Calculated properties

DFT-PBEsol gives AgMnInS3 (P1) a magnetization M of 0.00 μB/atom.
PBEsol+SOC predicts that cobaltous sulfide (P63/mmc) (at the lattice parameters of TaS) has a magnetization M of 0.78 μB/atom.